Simulation summary

We ran r²SCAN+rVV10 on Sc2Ge2Te5 in P-3m1, no. 164 (remark: without LO-TO splitting) and found that its highest zone-center phonon frequency is 246 cm-1.

We ran DFT-PBEsol on ZrTa2C3 in P-3m1, no. 164 (+1.6% uniaxial strain parallel to [0001]) (remark: without LO-TO splitting) and found that its highest zone-center phonon frequency is 654 cm-1.